| compound | method | remark | result |
|---|---|---|---|
| Mg adatom defect in free-standing monolayer MoSe2 (2H phase) | rev-vdW-DF2 | not checked against measurements | neutral formation energy referenced to hcp Mg 1.01 eV |
| F on S's site beside a vacancy of S across the layer in free-standing monolayer 2H-WS2 | HSE06 | the same atoms are lower as another defect; not checked against measurements | E_f(q=0), references F2 gas and α-S 2.97 eV |
| Cl on N's site beside Cl on N's site in free-standing monolayer h-BN | r²SCAN+rVV10 | a lower bound, as the guest's own compounds aren't counted; not checked against measurements | formation energy of the neutral defect under B-rich conditions, with μ_Cl referenced to Cl2 gas 2.32 eV; formation energy of the neutral defect under N-rich conditions, with μ_Cl referenced to Cl2 gas 7.70 eV |
| Si substituting for Sn in free-standing monolayer SnO | HSE06 | the same atoms are lower as another defect; not checked against measurements | formation energy when neutral (from diamond-structure Si and α-Sn) -0.96 eV |
| Fe replacing one Pd atom in isolated 1L pentagonal PdSe2 | rev-vdW-DF2 | a lower bound, as the guest's own compounds aren't counted; not checked against measurements | formation energy of the neutral defect under Se-rich conditions, with μ_Fe referenced to bcc Fe 0.62 eV; formation energy of the neutral defect under Pd-rich conditions, with μ_Fe referenced to bcc Fe 1.00 eV |
| Mo on W's site in free-standing monolayer WSe2 (2H) under 2% biaxial tension | r²SCAN+rVV10 | a lower bound, as the guest's own compounds aren't counted; not checked against measurements | formation energy of the neutral defect under W-rich conditions, with μ_Mo referenced to bcc Mo -0.45 eV; formation energy of the neutral defect under Se-rich conditions, with μ_Mo referenced to bcc Mo -2.04 eV |